[PBEsol0] ordered Sn₀.₅Ge₀.₅O₂ (No. 113), Ag_{Sn} center, substituted fraction x = 1/4: calculated gap between filled and empty levels = 0.000 eV
[HSE03] InGa₂AlO₆ (No. 8), Co_{Ga} center (site 1 of 2), substituted fraction x = 1/6: calculated gap between filled and empty levels = 2.893 eV, net spin moment of the cell = 4 μB, largest spin moment on one atom = 2.905 μB
[DFT (PBEsol)] cubic caesium cadmium bromide, Au_{Cd} center, doped with 14.3% gold: calculated gap between filled and empty levels = 0.000 eV
[DFT (PBE)] ordered Sn₀.₂₅Si₀.₇₅ (No. 42), Ga_{Sn} center, doped with 12.5% gallium: calculated gap between filled and empty levels = 0.000 eV
[rVV10] ordered WS₀.₇₅Te₁.₂₅ (No. 156): calculated gap between filled and empty levels = 0.100 eV
[DFT (PBEsol)] NaSi₂ (No. 213): calculated gap between filled and empty levels = 0.076 eV
[DFT (PBEsol)] Ga₄Al₄As₃Sb₅ (No. 1), neutral As_{Al} center (site 1 of 4), simulation box of 32 atoms: calculated gap between filled and empty levels = 0.000 eV
[DFT (PBE)] ordered Sn₀.₂₅Ge₀.₇₅Te (No. 8), neutral V_{Te} center (site 3 of 4), simulation box of 32 atoms: calculated gap between filled and empty levels = 0.000 eV